Computed values

Calculations on the ligand-exchange pathway from GeH3CH2CH3 + Zn(C2H5)2 to GeH2(CH2CH3)2 + ZnH(C2H5) in the gas phase with ωB97X-D3(BJ) yield a r_Ge–C (new bond in product 1) of 1.96 Å, a Mayer bond order of the new Ge-C bond in the first product of 1.02, a q_Ge (Hirshfeld, product 1) of 0.31 e, a length of the newly formed Zn–H bond in the second product of 1.54 Å, a Mayer bond order of the new Zn-H bond in the second product of 0.94 and a Hirshfeld charge of the zinc atom in the second product of 0.41 e.